{"compound": "Pt4Ta3Nb intermetallic", "space_group": "I4/mmm, tetragonal", "system": "on the lattice of Pt4NbV3", "method": "PET-MAD-S 1.6 (machine-learned potential)", "remark": "without LO-TO splitting", "highest optical phonon frequency at Γ [cm-1]": 281}
{"compound": "calcium chromium fluoride CaCrF6", "space_group": "R-3m, rhombohedral", "method": "DFT (r2SCAN)", "remark": "without LO-TO splitting", "highest optical phonon frequency at Γ [cm-1]": 650}